Computed values

ErNiAl (No. 189) / r2SCAN, from the Fermi surface / average plasma frequency: 4.17 eV
Sr2NiSi (No. 160) / r2SCAN / G: 10 GPa / Young's modulus (Y): 27 GPa
WSb7Te16F48 (No. 1) / r2SCAN+rVV10 / ρ: 4.96 g/cm^3 / decomposition energy ΔEd (compound minus competing phases): 53 meV/atom / atomization energy per atom: 3.57 eV atom⁻¹ / DOS(EF): 0.09 per eV per atom
luzonite-type Ga0.75Al0.25As / r2SCAN / calculated direct gap Eg^dir: 1.30 eV; vs lab value: Ga0.75Al0.25As (alloy, F-43m): band gap = 1.81 eV (film, 300 K, direct, reflectivity)
TiW3 (No. 225), interstitial O / r2SCAN (remark: sensitive to the k-mesh) / interstitial oxygen binding energy: 2.09 eV
Co2Si (No. 62) / r2SCAN / K0: 235 GPa
La2Te5 (No. 63) / r2SCAN+D4 / energy of exfoliation: 17.8 meV Å⁻² / non-dispersion part of the exfoliation energy: 5.33 meV Å⁻²
Nd3Te2 (No. 62) / r2SCAN / K0: 61 GPa
beta-ZnB4O7 / HSE06 / calculated direct gap Eg^dir: 7.93 eV / ρ: 4.06 g/cm^3 / decomposition energy ΔEd (compound minus competing phases): 44 meV/atom
chalcopyrite BeGeAs2 / G0W0 from r2SCAN / calculated G0W0 band gap: 1.44 eV
ordered In0.25Al0.75P (No. 215), In-site Pd / the study of a defect (r2SCAN, against HSE06's band edges) / defect formation energy for a midgap Fermi level, minimized over the allowed atomic chemical potentials: 2.44 eV
ordered Ba0.125Sr0.875Ta2O6 (No. 8) / r2SCANh / calculated band gap with SOC: 4.64 eV / ρ: 7.70 g/cm^3 / decomposition energy ΔEd (compound minus competing phases): 4 meV/atom
ordered Hg0.5Zn0.5O (No. 166) / r2SCANh / net magnetic moment μ: 0.0 μB per atom
CdSnO3 (No. 62) / a fit to the RPA's screening (on r2SCAN's bands) / inverse screening radius: 1.44 Å⁻¹
Bi8In3Nb4MoO28(01-1) surface (No. 1) / r2SCAN / surface energy per unit area: 0.8 J/m^2
Ga2(SO4)(TeO3)(OH)2 (No. 11) / DD-RSH-CAM with spin-orbit coupling / calculated Eg^dir − Eg (DD-RSH-CAM): 0.05 eV
Pr2Cu2Sn3 (No. 63), face: (0 1 1) / a learned potential, on slabs that it relaxed and DFT didn't / ⟨γ⟩_Wulff (MLIP-relaxed slabs, not DFT-relaxed): 1.14 J/m^2 / relative area of the predominant {hkl} family on the equilibrium crystal shape (ECS), from MLIP-optimized slabs without DFT reoptimization: 30 % / flatness of the equilibrium crystal shape from slabs relaxed with a machine-learning potential rather than DFT: 1.061 / equilibrium morphology elongation (slabs optimised with an ML potential, not with DFT): 1.12 / ECS sphericity from MLFF-relaxed slabs without DFT relaxation: 0.95 / relative area of the {011} form in the equilibrium morphology (slabs optimised with a machine-learning force field, not by DFT): 8 %
Y4As3(0001) surface (No. 166) / r2SCAN / surface energy per unit area: 0.8 J/m^2
CdIn4Sb4Se(11-20) surface (No. 160) / the study of adsorption in HSE06 (starting from r2SCAN+rVV10's structures) / Ead of H using HSE06: 0.75 eV
LiAuGa (P63/mmc) / r2SCAN / formation energy per atom: -0.5 eV atom⁻¹
InI2Br (P1), (1-11) surface / r2SCAN+rVV10 / surface energy per unit area: 0.2 J/m^2
InAsS (No. 11) / r2SCAN+rVV10 / ρ: 5.15 g/cm^3 / decomposition energy ΔEd (compound minus competing phases): 32 meV/atom / atomization energy per atom: 3.41 eV atom⁻¹
Ti3Rh2 (No. 123) / r2SCAN / root mean square Fermi velocity: 3.23 10⁵ m/s / plasma frequency for light polarized along a: 4.69 eV / plasma energy along the b direction: 4.69 eV / Drude plasma frequency for E ∥ c: 2.41 eV
CaCuIn3 (Pmma) / r2SCAN+rVV10 / ρ: 6.68 g/cm^3 / decomposition energy ΔEd (compound minus competing phases): 20 meV/atom / atomization energy per atom: 3.22 eV atom⁻¹ / DOS(EF): 0.29 per eV per atom